{"compound": "ScRhCuZn", "space_group": "No. 216", "method": "r²SCAN", "volume [Å³/atom]": 14.7}
{"compound": "Al2Si2O5(OH)4", "space_group": "No. 9", "method": "r²SCAN+rVV10", "electrons per atom (filled shells, O 2p)": 5.1, "band centre from the valence band top (filled shells, O 2p) [eV]": -2.92}